Computed values

transgranular (lattice) diffusion of Ta in fcc Cu was studied in RPBE (remark: the same calculation in r2SCAN missed its lab check), where its energy difference between substitutional Ta and the most stable state of Ta there equals 0.00 eV and its E(Ta_Cu + V_Cu pair) − E(most stable Ta state there) equals 0.97 eV.
Within RPBE, Ta diffusion in bulk hcp Ru (remark: the same calculation in r2SCAN missed its lab check) is found to have an energy difference between substitutional Ta and the most stable state of Ta there of 0.00 eV and an E(Ta_Ru + V_Ru pair) − E(most stable Ta state there) of 2.57 eV.